{"formula": "NaInSe2", "sg": "#164", "case": "(0001) biaxial strain, ε = -1%", "xc": "PET-OMat-S (machine-learned potential)", "strain energy [meV atom⁻¹]": 1.443, "average of the two in-plane principal stresses (tension taken as positive) [GPa]": -0.935}
{"formula": "ScInN2", "sg": "P-4m2", "case": "+1.5% uniaxial strain along [001]", "xc": "r²SCAN", "strain energy [meV atom⁻¹]": 0.777, "uniaxial stress (+ tensile, − compressive) [GPa]": 1.195}
{"formula": "Rb2SeCl4IBr", "sg": "#107", "case": "+0.75% shear, axes [100] and [001]", "xc": "r²SCAN", "strain energy [meV atom⁻¹]": 0.045, "σ_shear [GPa]": 0.065}
{"formula": "Al2BP3", "sg": "#44", "case": "(001) biaxial strain, ε = +1.5%", "xc": "GGA-PBEsol", "strain energy [meV atom⁻¹]": 4.030, "average of the two in-plane principal stresses (tension taken as positive) [GPa]": 2.483}
{"formula": "Ga2Al3N5", "sg": "#139", "case": "+2.4% shear, axes [110] and [001]", "xc": "GGA-PBEsol", "strain energy [meV atom⁻¹]": 4.150, "σ_shear [GPa]": 6.326}
{"formula": "Ga4B2As3Sb3", "sg": "#156", "case": "(0001) biaxial strain, ε = +1%", "xc": "GGA-PBEsol", "strain energy [meV atom⁻¹]": 1.850, "average of the two in-plane principal stresses (tension taken as positive) [GPa]": 1.320}
{"formula": "ZnIn4N4S", "sg": "#160", "case": "(0001) biaxial strain, ε = -2%", "xc": "PET-OMAD-S (machine-learned potential)", "strain energy [meV atom⁻¹]": 9.819, "average of the two in-plane principal stresses (tension taken as positive) [GPa]": -4.933}
{"formula": "Al4P3As", "sg": "#115", "case": "(001) biaxial strain, ε = -1%", "xc": "GGA-PBEsol", "strain energy [meV atom⁻¹]": 1.633, "average of the two in-plane principal stresses (tension taken as positive) [GPa]": -1.254}
{"formula": "GaPOS3", "sg": "#1", "case": "+2.4% strain along the [001] axis, no transverse cell relaxation", "xc": "vdW-DF", "strain energy [meV atom⁻¹]": 1.592, "uniaxial stress (+ tensile, − compressive) [GPa]": 0.948}
{"formula": "chalcopyrite CuBSe2", "sg": "#122", "case": "uniaxial [001] strain of -1.5%", "xc": "PBEsol+D3", "strain energy [meV atom⁻¹]": 0.868, "uniaxial stress (+ tensile, − compressive) [GPa]": -1.074}
{"formula": "In4NSbPAs", "sg": "#8", "case": "uniaxial [010] strain of -0.75%", "xc": "HSE", "strain energy [meV atom⁻¹]": 0.383, "uniaxial stress (+ tensile, − compressive) [GPa]": -0.608}
{"formula": "wolframite-type GaTaO4", "sg": "#13", "case": "(001) biaxial strain, ε = -1.2%", "xc": "r²SCAN", "strain energy [meV atom⁻¹]": 3.778, "average of the two in-plane principal stresses (tension taken as positive) [GPa]": -4.847}
{"formula": "Ga5Al2P3Sb4", "sg": "#160", "case": "(0001) biaxial strain, ε = -1.5%", "xc": "HSE12s+SOC", "strain energy [meV atom⁻¹]": 5.420, "average of the two in-plane principal stresses (tension taken as positive) [GPa]": -2.357}
{"formula": "TlSbF6", "sg": "#166", "case": "+3% shear, axes [1-100] and [11-20]", "xc": "GGA-PBEsol", "strain energy [meV atom⁻¹]": 0.283, "σ_shear [GPa]": 0.185}
{"formula": "SrHOI", "sg": "P63mc", "case": "-3% biaxial strain in the (0001) plane", "xc": "r²SCAN", "strain energy [meV atom⁻¹]": 10.92, "average of the two in-plane principal stresses (tension taken as positive) [GPa]": -2.677}
{"formula": "Be2Hg2STe3", "sg": "Pmm2", "case": "-3% biaxial strain in the (001) plane", "xc": "vdW-DF2", "strain energy [meV atom⁻¹]": 9.677, "average of the two in-plane principal stresses (tension taken as positive) [GPa]": -1.671}
{"formula": "CsLiGeF6", "sg": "#149", "case": "biaxially strained by +3% in the (0001) plane, cell otherwise fixed", "xc": "SevenNet-l3i5 (machine-learned potential)", "strain energy [meV atom⁻¹]": 5.638, "average of the two in-plane principal stresses (tension taken as positive) [GPa]": 1.582}
{"formula": "AuAgCl6", "sg": "#148", "case": "(0001) biaxial strain, ε = -0.5%", "xc": "r2SCAN+D3(BJ)-ATM", "strain energy [meV atom⁻¹]": 0.102, "average of the two in-plane principal stresses (tension taken as positive) [GPa]": -0.127}
{"formula": "wolframite-type NiWO4", "case": "(100) biaxial strain, ε = +1.5%", "xc": "SevenNet-l3i5 (machine-learned potential)", "remark": "not the ground state", "strain energy [meV atom⁻¹]": 3.473, "average of the two in-plane principal stresses (tension taken as positive) [GPa]": 3.299}
{"formula": "SnSi5", "sg": "#44", "case": "uniaxial [001] strain of -4.5%", "xc": "DFT-LDA", "strain energy [meV atom⁻¹]": 13.79, "uniaxial stress (+ tensile, − compressive) [GPa]": -4.226}
{"formula": "marcasite FeS2", "sg": "#58", "case": "(001) biaxial strain, ε = -0.75%", "xc": "r²SCAN", "strain energy [meV atom⁻¹]": 1.912, "average of the two in-plane principal stresses (tension taken as positive) [GPa]": -2.886}
{"formula": "Be4SO3", "sg": "#38", "case": "(001) biaxial strain, ε = +1%", "xc": "GGA-PBEsol", "strain energy [meV atom⁻¹]": 1.763, "average of the two in-plane principal stresses (tension taken as positive) [GPa]": 3.154}
{"formula": "ScInGa2N4", "sg": "R-3m", "case": "+2.4% biaxial strain in the (0001) plane", "xc": "GGA-PBEsol", "strain energy [meV atom⁻¹]": 17.22, "average of the two in-plane principal stresses (tension taken as positive) [GPa]": 10.49}
{"formula": "SiSSe", "sg": "#12", "case": "(001) biaxial strain, ε = -3%", "xc": "vdW-DF3-opt1", "remark": "doubtful: it relaxed to a cell whose proportions differ from the given one's by over 8%", "strain energy [meV atom⁻¹]": 11.85, "average of the two in-plane principal stresses (tension taken as positive) [GPa]": -2.605}
{"formula": "In2Se5S", "sg": "#1", "case": "uniaxial [001] strain of +1%", "xc": "r2SCAN+D3(BJ)", "strain energy [meV atom⁻¹]": 0.239, "uniaxial stress (+ tensile, − compressive) [GPa]": 0.274}
{"formula": "delafossite LaCuO2", "sg": "R-3m", "case": "-2.4% biaxial strain in the (0001) plane", "xc": "SCAN+rVV10", "strain energy [meV atom⁻¹]": 13.01, "average of the two in-plane principal stresses (tension taken as positive) [GPa]": -4.809}
{"formula": "Hg4ZnSe2Te3", "sg": "#44", "case": "+4.5% shear, axes [001] and [010]", "xc": "Stillinger-Weber (force field)", "strain energy [meV atom⁻¹]": 4.106, "σ_shear [GPa]": 0.972}
{"formula": "Be5STe4", "sg": "#160", "case": "biaxially strained by +2% in the (10-10) plane, cell otherwise fixed", "xc": "r²SCAN", "strain energy [meV atom⁻¹]": 8.011, "average of the two in-plane principal stresses (tension taken as positive) [GPa]": 2.921}
{"formula": "HfZr2TiO8", "sg": "#6", "case": "(001) biaxial strain, ε = +1%", "xc": "GGA-PBEsol", "strain energy [meV atom⁻¹]": 1.184, "average of the two in-plane principal stresses (tension taken as positive) [GPa]": 0.965}
{"formula": "FrCdCl3", "sg": "#221", "case": "+1.5% shear, axes [110] and [001]", "xc": "PET-MAD-S 1.6+D3(BJ) (machine-learned potential)", "strain energy [meV atom⁻¹]": 0.364, "σ_shear [GPa]": 0.254}
{"formula": "HgZn3STe3", "sg": "#156", "case": "(10-10) biaxial strain, ε = +2.4%", "xc": "PBEsol+U", "strain energy [meV atom⁻¹]": 7.818, "average of the two in-plane principal stresses (tension taken as positive) [GPa]": 1.998}
{"formula": "Ga2Al5P4Sb3", "sg": "#160", "case": "(11-20) biaxial strain, ε = +3%", "xc": "GGA-PBEsol", "strain energy [meV atom⁻¹]": 17.77, "average of the two in-plane principal stresses (tension taken as positive) [GPa]": 3.932}